Simulation summary

r²SCAN predicts that elemental silicon [#227] (in shear on (110) along [1-10], other stresses relaxed) has a strain normal to the shear plane at 21% shear strain of -2.2 %, a strain normal to the shear plane at 24.5% shear strain of -3.1 %, a strain normal to the shear plane at 28% shear strain of -4.2 %, a strain normal to the shear plane at 31.5% shear strain of -5.4 %, a strain normal to the shear plane at 35% shear strain of -6.8 % and a strain normal to the shear plane at 38.5% shear strain of -8.4 %. r²SCAN gives a periodically ordered alloy containing 1 Be_Ga per 8 Ga lattice sites in gallium monoarsenide [#216] (neutral Ga7BeAs8 cell of symmetry F-43m, in shear on (111) along [11-2], other stresses relaxed) a strain normal to the shear plane at 21% shear strain of -0.2 %, a strain normal to the shear plane at 24.5% shear strain of -0.3 %, a strain normal to the shear plane at 28% shear strain of -0.4 %, a strain normal to the shear plane at 31.5% shear strain of -0.5 %, a strain normal to the shear plane at 35% shear strain of -0.7 % and a strain normal to the shear plane at 38.5% shear strain of -0.8 %.